Calculated properties

| crystal | symmetry | case | method | remark | result |
|---|---|---|---|---|---|
| ordered Ta0.8Nb0.2Ir | P4/mmm, No. 123 | (101)-oriented surface, film thickness 11.3 Å | HSE06 | - | electronic density of states near the Fermi level (within about 0.2 eV) 0.529 states/eV per atom |
| Hf3Rh2NiGa3 | P-62m | (10-10) surface, 6.1 Å film | r2SCAN+rVV10 | doubtful | electronic density of states near the Fermi level (within about 0.2 eV) 0.839 states/eV per atom |
| Ti2CF2 | P-3m1 | sheet, 1 layer | rVV10 | - | electronic density of states near the Fermi level (within about 0.2 eV) 0.388 states/eV per atom |
| CmO2 | Fm-3m, No. 225 | - | PBEsol | doubtful | electronic density of states near the Fermi level (within about 0.2 eV) 0.696 states/eV per atom; Fermi-surface average of vF 1.939 10⁵ m/s; spin polarization near EF 100 % |
| Hf2RuRh | Fm-3m, No. 225 | (110)-oriented surface, film thickness 9.1 Å | PBEsol | - | electronic density of states near the Fermi level (within about 0.2 eV) 0.557 states/eV per atom |
| FeCu2Al4 | R-3m, No. 166 | (0001)-oriented surface, film thickness 6.6 Å | MS-B86bl | - | electronic density of states near the Fermi level (within about 0.2 eV) 0.353 states/eV per atom; spin polarization near EF 33.35 %; maximum local spin moment 1.024 μ_B |
| TiWN2 | P3m1, No. 156 | (11-20)-oriented surface, film thickness 4.6 Å | optB88-vdW | - | electronic density of states near the Fermi level (within about 0.2 eV) 0.424 states/eV per atom |
| LaPtPdIn | R3m | (11-20) surface, 6.9 Å film | r2SCAN+SOC | - | electronic density of states near the Fermi level (within about 0.2 eV) 0.608 states/eV per atom |